crystal; system; theory; remark; quadrupole coupling C_Q of ⁶⁷Zn [MHz]; field-gradient asymmetry η
glassy InGaZnO4; "Zn atom (bonded to 4 O; 3.24 Å from the defect) at an O vacancy holding two H (charge 0; as two H on metals; the missing O was bonded to 2 In, 1 Ga and 1 Zn; nearest metals Ga at 2.1 Å, In at 2.2 Å, Zn at 2.3 Å, In at 2.5 Å and Zn at 3.2 Å)"; r²SCAN; "such values missed their lab check; a learned potential made the glass; the sign means little, as η is near 1"; -22.4; 0.93